- beta-tungsten monoboride, +2.4% uniaxial strain along [010]: r²SCAN (remark: without LO-TO splitting) highest Γ-point phonon frequency 704 cm^-1